[LAK on r²SCAN geometries] amorphous InGaZnO4, Ga atom (bonded to 5 O; to 6 O without the defect; 2.54 Å from the defect) at an O vacancy (charge 0; the missing O was bonded to 1 In, 2 Ga and 1 Zn; nearest metals In at 1.6 Å, Zn at 2.0 Å, Ga at 2.3 Å, Ga at 2.5 Å and Ga at 2.8 Å) (remark: such values missed their lab check; a learned potential made the glass): ⁷¹Ga QCC (C_Q) = -17.5 MHz